As in place of one Ni atom 4.2 Å below the Al/Ni-terminated NiAl(110) surface; rev-vdW-DF2 (remark: this method missed its lab check on pure metals); ΔE for host + AsH3(g) → host with As replacing one Ni + 3/2 H2(g) + Ni(s, ferromagnetic) 1.87 eV
reaction Ir(CH2CHCH2)(CO)3* + O* → Ir(CH2CHCH)(CO)3* + OH* on the Ir(111) surface; RPBE//rev-vdW-DF2 (remark: this method puts whole depositions too far uphill; a bond is so stretched that an adsorbate may be little more than its pieces; a ligand is bound by another atom than usual); ΔEr (each adsorbed species calculated separately) 0.31 eV
InAl7N8 (#8), W in an interstitial position, ordered phase of the alloy; DD-RSH-CAM; nearest-neighbour W–N distance, charge state +6 1.80 Å; nearest-neighbour W–N distance, charge state +4 1.80 Å; nearest-neighbour W–N distance, charge state +3 2.10 Å; nearest-neighbour W–N distance, charge state +2 2.12 Å; nearest-neighbour W–N distance, charge state +1 2.24 Å; nearest-neighbour W–N distance, charge state 0 1.86 Å
monoclinic hafnium oxide (#14), Pd replacing Hf, total magnetic moment 2 μB for q = +2 and 1 μB for q = +1; HISS (remark: such values missed their lab check); vertical emission energy for radiative capture of an electron by the defect in charge state +2 4.73 eV
RbCu4S3 (P4/mmm), r2SCAN structure; r2SCAN+SOC; Sharvin conductance per unit area through the (001) plane 0.0868 ×10¹⁵ S/m²; Sharvin conductance per unit area through the (100) plane 0.306 ×10¹⁵ S/m²; Sharvin conductance per unit area through the (110) plane 0.284 ×10¹⁵ S/m²; Sharvin conductance per unit area through the (101) plane 0.292 ×10¹⁵ S/m²; Sharvin conductance per unit area through the (111) plane 0.278 ×10¹⁵ S/m²
clean Mo(110), tetrakis(dimethylamido)molybdenum adsorbed on a full inhibitor layer of butanethiol (bound by BuSH → C4H9S* + ½ H2; 5.9 per nm²), 1.54 nm² supercell; transition-state theory on optB88-vdW//r2SCAN+rVV10 (remark: not checked against measurements; with estimated vibrations); log10 of the molecular desorption rate constant in s⁻¹ at 150 °C 12.2
titanium disilicide (TiSi2) (#63), Co replacing Si, 4c Si position, closest atom Si at 2.38 Å; PBEsol + defect scattering theory (remark: not checked against measurements; the functionals differ widely); Tr(Δρ0)/(3c) (c → 0) 57.3 μΩ cm per at.%
amorphous In-Ga-Zn oxide (In:Ga:Zn = 1:3:2), O atom (bonded to 1 In, 1 Ga and 1 Zn; 3.21 Å from the defect) (the higher in coupling of 2 such) at an O vacancy (charge +2; the missing O was bonded to 2 Ga and 1 Zn; nearest metals Ga at 2.3 Å, Zn at 2.7 Å, Ga at 3.2 Å, Ga at 3.4 Å and Zn at 3.5 Å); HSE06 on r2SCAN geometries (remark: such values missed their lab check; a learned potential made the glass); nuclear quadrupole coupling constant C_Q of ¹⁷O 6.57 MHz